Compound, System, Theory, Remark, ΔE‡ for a neighboring Pd atom hopping into the vacancy [eV]
a vacancy of Pd in amorphous Pd78Cu6Si16, mean over sites, PBEsol on r²SCAN geometries, not checked against measurements; a learned potential made the glass; sites were chosen for an easy hop of the host's atom, 0.37